Q: What does HSE06 give for a (100)-oriented MnSn4Te5 surface (space group I4) (outermost layer Te, subsurface Sn, from the bulk band edges)?
A: The electron affinity (EA) is 3.8 eV.